Calculated properties

MnBr2 (manganese dibromide), atomically thin sheet, in the unit cell of FeBr2 by DFT-PBEsol => average nearest-neighbor distance ⟨d_NN⟩ 2.629 Å, height difference Δz between the highest and lowest atoms 3.168 Å, average Mn-site bond length (6 nearest neighbors) 2.629 Å
rhombohedral CHf5N4 (R-3m), under biaxial strain of +3% in the (0001) plane by DFT-PBEsol => N(E) within ~0.2 eV of E_F 0.296 states/eV per atom, ⟨σ_∥⟩ (tension positive) 14.63 GPa
orthorhombic Cl2Li5PS4 (Amm2), uniaxially strained by -1.5% along [010] by DFT-HSE06 => calculated band-gap energy 3.9 eV
monoclinic ordered Ga0.5In0.5As0.5Sb0.5 (C2/m) by PET-OMat-S (machine-learned potential) => formation energy per atom 0.0 eV/atom
TiGe2 (Immm) by r²SCAN+D3(BJ) => total DOS at the Fermi energy 0.510 states/eV per atom, ⟨v_F⟩ 6.344 10⁵ m/s
ordered HfS0.5Se1.5, atomically thin sheet, strained +3% along both in-plane axes by DFT-PBE => electron affinity (EA) 4.9 eV
hexagonal Li3N (trilithium nitride) (P6/mmm), under biaxial strain of +1% in the (0001) plane by AM05 => hole conductivity effective mass (directional harmonic mean) 1.384 m_0, strain energy 1.057 meV per atom, ⟨σ_∥⟩ (tension positive) 1.438 GPa
zinc-blende ZnS (F-43m), under biaxial strain of -1% in the (111) plane by Stillinger-Weber (force field) => strain energy 1.406 meV per atom, ⟨σ_∥⟩ (tension positive) -1.217 GPa